Simulation summary

r2SCAN+rVV10 run on Sr2CaBi2 in P-3m1, (0001) surface, outermost layer Sr, subsurface Bi finished: mean tensile surface stress (τ_11 + τ_22)/2 = 0.4 N/m
DFT-r2SCAN run on anticotunnite Mg2Si, (101) surface, outermost layer MgSi, subsurface Mg finished: mean tensile surface stress (τ_11 + τ_22)/2 = 0.4 N/m
DFT-r2SCAN run on Zr5AgSb3 in P6_3/mcm, (10-11) surface, outermost layer a half layer of Ag, subsurface Zr finished: mean tensile surface stress (τ_11 + τ_22)/2 = 2.3 N/m
DFT-r2SCAN run on SrZnTi2O6 in C2/c, (010) surface, ending in Zn over 2 O and Sr finished: mean tensile surface stress (τ_11 + τ_22)/2 = -0.2 N/m